First-principles data

Our DFT code (LDA) run on mixed 1:1:1 Br:F:N monolayer on Ge(111) (full coverage, ε = −2%) finished: E_grafting = 0.623 eV per site, ionisation energy = 5.76 eV, electron affinity χs = 5.76 eV
r²SCAN+U run on La2CuFeO6 in No. 148, neutral O vacancy finished: change in net magnetic moment per vacancy = 2 μB
VASP (PBEsol) run on 4H polytype of SiC containing 10^17.2 Al dopant atoms/cm³ after growth at 1200 °C in a 10^−1 bar hydrogen ambient with anion share 1 (remark: hydrogen from H2 or its compound with the anion, whichever gives it the lower chemical potential; an upper limit) finished: log10 of the compensating charge density in cm⁻³ = 12
r²SCAN+rVV10 run on Li3ErCl6 in No. 150 finished: formation energy from the elements = -2.34 eV atom⁻¹